DFT results

| crystal | case | method | remark | result |
|---|---|---|---|---|
| Ge(111), with one H on each top Ge atom | etch step (*Ge)3GeH + Cl2(g) → (*Ge)2GeHCl + *GeCl (Cl2 breaking the Ge-Ge back bond), 1.25 nm² cell | rev-vdW-DF2//r2SCAN+rVV10 | not checked against measurements | reaction energy ΔE at the best site identified (product minus isolated reactants) -0.42 eV |
| amorphous InGaZnO4 with 6.9×10¹⁴ OH/cm² | reaction O-BCl2* + H2O → O-BCl(OH)* + HCl (co-reactant's ligand exchange; following O-H* + BCl3 → O-BCl2* + HCl; the grafted B is bonded to one O and one OH of the surface), 1.16 nm² cell | RPBE//r2SCAN+rVV10 | not checked against measurements; one patch of a glass that a learned potential made; the starting surface has a lower form | E_rxn at the most stable site found (separated products vs. separated reactants) -0.38 eV |
| Si4O5N2 with an amorphous structure | reaction Si-O + H2 → Si-H + H-O of one molecule with one Si-O bond, at one 1.69 Å bond picked for a low transition state, with the attacked Si bonded to 3 N and 1 O, and the leaving O to 2 Si at an angle of 94° to the bond | r2SCAN on r2SCAN+rVV10 geometries | the same calculation in r2SCAN+rVV10 missed its lab check on reaction energies; a learned potential made the glass | ΔrE relative to the infinitely separated molecule and glass, negative if exoergic 0.05 eV |
| porous OSG low-k dielectric (SiCOH) with Si:CH3 = 3:2 (represented by Si27C18O45H54) | reaction Si-CH3 + HBr → Si-Br + CH4 of one molecule with one Si-CH3 bond, at one 1.84 Å bond picked as typical, with the attacked Si bonded to 3 O and 1 C, and the leaving C to 3 H and 1 Si at angles of 110°, 111° and 112° to the bond | rev-vdW-DF2 on r2SCAN+rVV10 geometries | the same calculation in r2SCAN+rVV10 missed its lab check on reaction energies; the glass is a bond-switching model | ΔEr (free gas + empty glass → reacted glass + free gaseous byproduct, < 0 if favorable) -0.95 eV |
| dissociation step C2H2(ad) → 2 CH(ad) on the HfSi(210) slab terminated by Si atoms (lattice constants b < c < a) | - | r2SCAN+rVV10//rev-vdW-DF2 | not checked against measurements | reaction energy E_rxn, non-interacting separate adsorbates -0.04 eV |
| *HCOOH → *HCOO + *H on N(CH3)2*-precovered Mo(110), 4.5 N(CH3)2* nm⁻² | 1.12 nm² cell | optB88-vdW//rev-vdW-DF2 | not checked against measurements; the layer rearranges into a higher form than its reference, and a lower one may exist; an adsorbed state may be short-lived | reaction energy E_rxn, non-interacting separate adsorbates -1.11 eV |
| dissociation of adsorbed SiICH3 into adsorbed SiCH3 and I on Si/Ti-terminated C54 TiSi2(131) (a < b < c setting) | - | RPBE//rev-vdW-DF2 | not checked against measurements | reaction energy E_rxn, non-interacting separate adsorbates -1.00 eV |
| amorphous Ta3N5 | reaction Ta-N + CH3OH → Ta-OCH3 + H-N of one molecule with one Ta-N bond, at one 2.09 Å bond picked as typical, with the attacked Ta bonded to 5 N, and the leaving N to 4 Ta at angles of 97°, 99° and 148° to the bond | PBE0-D3(BJ) on r2SCAN+rVV10 geometries | the same calculation in r2SCAN+rVV10 missed its lab check on reaction energies; a learned potential made the glass; other bonds change too; the search is unsure in glasses with a metal; the molecule splits at another bond first; the attacked bond doesn't fully break | ΔrE relative to the infinitely separated molecule and glass, negative if exoergic 2.22 eV |
| CH3C(CH2)CH2* dissociating to CH3C(CH)CH2* + H* on Al/Cu-terminated θ-CuAl2(101) | - | r2SCAN+rVV10//rev-vdW-DF2 | not checked against measurements; the surface itself rearranges | reaction energy E_rxn, non-interacting separate adsorbates 0.12 eV |
| the reaction CH3OH* → CH2OH* + H* on Ru(0001) precovered with 1.3 (Cp) per nm² | 1.59 nm² cell | rev-vdW-DF2 | not checked against measurements | reaction energy E_rxn, non-interacting separate adsorbates -0.27 eV |
| reaction AlH2(EtCp)* → AlH2* + (EtCp)* on Al/Ru-terminated RuAl(110) | - | optB88-vdW//rev-vdW-DF2 | this method puts whole depositions too far uphill; an adsorbate's ring lies on the surface, and has nearly left its metal | reaction energy E_rxn, non-interacting separate adsorbates 0.11 eV |
| clean GaAs(001)-β2(2×4) | reaction Sb(CH3)3(g) → Sb(CH3)2* + CH3* (dissociative adsorption) at the two atoms of one dimer (bare As and bare As), the dimer is a top one, 2.55 nm² cell | rev-vdW-DF2//r2SCAN+rVV10 | not checked against measurements | reaction energy relative to the separated reactants 0.71 eV; ΔE_rxn from the separated reactants to the product, at the most favourable site found -0.36 eV |